DFT results

SCAN gives TaCr2Ga (space group P4/mmm) a volume of 14 Å³ per atom.